Simulation summary

With HSE06 hybrid DFT, we obtain for pyrochlore Lu2Ge2O7 (space group Fd-3m, No. 227) a calculated direct gap Eg^dir of 5.49 eV.

With r²SCAN+U, we obtain for the (0001) surface plane of ilmenite-type CuVO3 (space group R-3, No. 148) (on: cation) a CO adsorption energy at a metal or metalloid cation site of -1.29 eV, a H2O adsorption energy at a metal or metalloid cation site of -0.65 eV and a cation-site adsorption energy of CO relative to that of H2O of -0.64 eV.